r2SCAN predicts that Ru substituting for Al at the (101)[010] symmetric tilt grain boundary in θ-CuAl2 (most stable site, one solute atom per 0.92 nm²) (remark: a lower structure of the clean boundary exists) has a nearest Al neighbour distance from the Ru solute of 2.41 Å, a nearest Cu neighbour distance from the Ru solute of 2.57 Å, a Q$_{Bader}$(Ru solute) of -2.84 e and a Voronoi polyhedral volume of the Ru solute atom of 13.7 Å3.